Calculated properties

amorphous Zr2Al2O7, reaction Al-O + H2O → Al-OH + H-O of one molecule with one Al-O bond, at one 1.75 Å bond picked for a low transition state, with the attacked Al bonded to 4 O, and the leaving O to 2 Al and 1 Zr at angles of 108° and 112° to the bond, before the molecule comes; r2SCAN+rVV10 (remark: a learned potential made the glass); attacked-Al Bader charge: 2.48 e; leaving O Bader charge: -1.62 e
a-Al2O3, reaction Al-O + H2S → Al-SH + H-O of one molecule with one Al-O bond, TS for attack on Al at one typical site: 1.82 Å bond, Al with 5 O neighbors, leaving O with 3 Al neighbors, angles to the bond 118° and 132°; r2SCAN+rVV10 (remark: a learned potential made the glass; other bonds change too; the attacked bond doesn't fully break); attacked-Al Bader charge: 2.51 e; leaving O Bader charge: -1.55 e; Bader charge on the S atom of the molecule: -0.45 e; net atomic charge of the transferred H from Bader analysis: 0.34 e
a-HfAl2O5, reaction Al-O + NH3 → Al-NH2 + H-O of one molecule with one Al-O bond, before exposure to the molecule, at a single typical 1.82 Å bond, target Al 5-fold coordinated by O, leaving O 3-fold by Al at 98° and 132° to the bond; r2SCAN+rVV10 (remark: a learned potential made the glass); attacked-Al Bader charge: 2.52 e; leaving O Bader charge: -1.66 e